First-principles data

W(110), with half a layer of O in threefold hollows (2×1), recoil ejection of W from the surface, kick along the outward normal to the W atom, which has 10 W-W and 2 W-O bonds to the surface and lies 1.14 Å below the highest atom, 1.13 nm² cell at 0 K, one trajectory after a recoil of 14.23 eV
functional: r2SCAN molecular dynamics
maximum restoring force F_max on W: 5.55 eV/Å
height of the W atom above its initial position when the force peaks: 0.47 Å
exit angle relative to the surface normal as the tungsten breaks free: 40 degrees
kinetic energy of W parallel to the surface at the moment of escape: 0.32 eV
total kinetic energy of the slab atoms at the moment the W comes clear: 1.52 eV
maximum displacement magnitude among slab atoms when the W recoil has just cleared the surface: 0.84 Å